La2MnCuN in P4/mmm / r²SCAN / ρ × λ (worst axis) 22.4 ×10⁻¹⁶ Ω m²
orthorhombic Sb2O2(SO4) in P2_12_12 / r2SCAN+rVV10 / bulk elastic modulus 29 GPa
triclinic Gd2Si2O7 in P-1 / r²SCAN / electron DOS effective mass 28 m0 / effective DOS Nc (T = 300 K) 3.8e+21 cm^-3 / energy difference from the first conduction band to the next with the same spin 0.00 eV / energy separation to the opposite-spin conduction band minimum 0.14 eV / hole mass 11 m0 / m*_DOS,h 5.9 m0
orthorhombic La2In5Ge in Pbam / r²SCAN / In 5p electron count per atom (filled states) 1.8 / occupied In 5p band centre relative to EF -2.65 eV / Ge 4s electron count per atom (filled states) 1.5 / occupied Ge 4s band centre relative to EF -7.84 eV / Ge 4p electron count per atom (filled states) 2.5 / occupied Ge 4p band centre relative to EF -2.03 eV
tetragonal SrPaO2N in I4/mcm / r²SCAN / cell volume per atom 16.0 Å^3/atom
triclinic C8H7N9O8 in P-1 / r2SCAN+rVV10 / C 2p electron count per atom (filled states) 2.6 / DOS-weighted average of E − E_VBM over occupied C 2p states -4.93 eV / H 1s electron count per atom (filled states) 0.7 / DOS-weighted average of E − E_VBM over occupied H 1s states -5.23 eV / O 2p electron count per atom (filled states) 4.4 / DOS-weighted average of E − E_VBM over occupied O 2p states -2.85 eV
triclinic Zr3Mn2Ni4 in P-1 / r²SCAN / average Bader charge of Zr 1.32 e / average Bader charge of Mn -0.16 e / average Bader charge of Ni -0.91 e
trigonal CsNaRe2O8 in P-3m1 / r²SCAN / Cs 5p electron count per atom (filled states) 6.0 / DOS-weighted average of E − E_VBM over occupied Cs 5p states -5.16 eV / Re 5d electron count per atom (filled states) 3.9 / DOS-weighted average of E − E_VBM over occupied Re 5d states -3.75 eV / O 2p electron count per atom (filled states) 4.7 / DOS-weighted average of E − E_VBM over occupied O 2p states -1.60 eV
Co3B in Cmcm / r²SCAN / reflectance at 450 nm 53 % / reflectance at 550 nm 55 % / reflectance at 633 nm 57 % / reflectance at 650 nm 58 %
rhombohedral LiCr2AsO6 in R3 / r2SCAN+U / average Bader charge of Li 0.90 e / average Bader charge of Cr 1.89 e / average Bader charge of As 2.82 e / average Bader charge of O -1.25 e
Fr3PdF5 in P4/mbm / r2SCAN shifted to the HSE06 gap / zero-frequency electronic refractive index 1.60 / electronic dielectric constant 2.57 / refractive index at a wavelength of 589 nm 1.62 / Δn (long-wavelength limit) 0.013 / birefringence Δn at 589 nm 0.014 / Vd 60
monoclinic C11H11NO2 in P2_1/m / r2SCAN+rVV10 / VB1–VB2 splitting 0.33 eV
monoclinic C11H17Cl3O4 in P2_1 / r2SCAN + spin-orbit coupling / spin-splitting energy ΔE (VB) 0.00 meV / conduction-band spin splitting 1 meV
MgV3(P2O7)2 in P21/c / r2SCAN+U / shortest P–O bond length 1.49 Å / shortest V–O bond length 2.09 Å / shortest Mg–O bond length 2.16 Å
hexagonal Tm5Pt3 in P6_3/mcm / r²SCAN / DOS(EF) (with SOC) 0.80 per eV per atom
monoclinic Zr2TiSe4 in C2/m / r²SCAN (remark: metallic, and in good metals electrons carry most of the heat) / ratio of bulk modulus to shear modulus 1.66 / longitudinal elastic wave velocity (vl) 4.72 km s⁻¹ / transverse sound velocity 2.73 km s⁻¹ / mean sound speed 3.03 km s⁻¹ / characteristic Debye temperature Θ 322 K / amorphous limit of the lattice thermal conductivity 0.72 W/(m K)
monoclinic Bi2MgTiO6 in P2_1/c / r²SCAN / electron DOS effective mass 0.94 m0 / effective DOS Nc (T = 300 K) 2.3e+19 cm^-3 / splitting between the lowest and second-lowest conduction bands 0.08 eV / hole mass 1.5 m0 / m*_DOS,h 2.5 m0 / VB effective density of states at 300 K 9.7e+19 cm^-3
orthorhombic CrAsSe in Pca2_1 / r2SCAN shifted to the HSE06 gap / calculated offset of the absorption onset above the band gap 0.44 eV / threshold energy for direct absorption of 10 per micrometer 2.17 eV / absorption coefficient at 589 nm from direct transitions 8.4 per μm / limiting efficiency of a 0.5-micrometre-thick solar cell based on the direct absorption spectrum 17.7 %
monoclinic Na3CdSbSe4 in P2_1/c / r2SCAN+rVV10 / E_form -0.94 eV per atom
monoclinic K2Re3Se6 in C2/c / HSE / calculated smallest direct gap 1.95 eV / calculated energy gap including spin-orbit interaction 1.88 eV / calculated direct gap Eg,dir with spin-orbit coupling included 1.88 eV
rhombohedral ZnIn2Ga in R3m / r²SCAN / unscreened Drude plasma frequency ħω_p 8.63 eV / unscreened plasma energy (minimum over polarisation directions) 8.06 eV / lowest plasmon frequency 11.52 eV / plasmonic quality factor −ε1/ε2 at 633 nm 1.1 / solar absorptance of an opaque sample 17 % / light transmittance τv of a 10 nm layer 11 %
cubic GaTh4Se3 in Pm-3m / r2SCAN+rVV10 / real permittivity ε′ at 633 nm -2.8 / ε″(633 nm) 11
orthorhombic ScCo6Ga6 in Immm / r²SCAN / Vzz at the Sc nucleus -1.10 ×10²¹ V/m² / quadrupole asymmetry parameter for scandium 0.32 / absolute value of eQV_zz/h at the scandium nucleus 5.85 MHz / highest nuclear quadrupole resonance frequency of scandium 1.24 MHz
rhombohedral Sc4Pd2Ag in R-3m / r²SCAN / Vzz at the Pd nucleus 1.69 ×10²¹ V/m² / quadrupole asymmetry parameter for palladium 0.00 / absolute value of eQV_zz/h at the palladium nucleus 26.9 MHz / highest nuclear quadrupole resonance frequency of palladium 8.08 MHz / Vzz at the Ag nucleus -0.34 ×10²¹ V/m² / quadrupole asymmetry parameter for silver 0.00